Simulation summary

CoNi2AgN (space group P4/mmm) | r²SCAN | spectral width of the hyperbolic regime: 0.00 eV | mean ε2 over 800–2500 nm (interband only, no Drude term): 27
Cu5Au2Si (space group I4/mmm) | r²SCAN | spectral width of the hyperbolic regime: 0.00 eV | mean ε2 over 800–2500 nm (interband only, no Drude term): 29